First-principles data

When a Ga atom (bonded to 4 O; 3.61 Å from the defect) at interstitial H (charge -1; as H on metal; nearest metals Zn at 1.6 Å, Zn at 1.7 Å, Zn at 3.0 Å, Ga at 3.1 Å and Zn at 3.2 Å) in amorphous InGaZnO4 is calculated with HSE06 on r2SCAN geometries (remark: such values missed their lab check; a learned potential made the glass; usually not the lowest form at this charge), the NQCC C_Q for Ga-71 is -15.9 MHz.